{"compound": "orthorhombic Cs5TlTe2S", "space_group": "Amm2", "method": "optB86b-vdW", "theoretical band gap Eg [eV]": 1.58}
{"compound": "hexagonal La2Mn2I", "space_group": "P6_3/mmc", "method": "DFT (r2SCAN)", "theoretical band gap Eg [eV]": 0.00}
{"compound": "orthorhombic Sc2GaAl", "space_group": "Cmcm", "method": "DFT (r2SCAN)", "theoretical band gap Eg [eV]": 0.00}
{"compound": "orthorhombic WO3", "space_group": "Pna2_1", "method": "r2SCAN+D4", "theoretical band gap Eg [eV]": 2.29, "observed": "WO3 (P21/c): band gap = 2.7 eV"}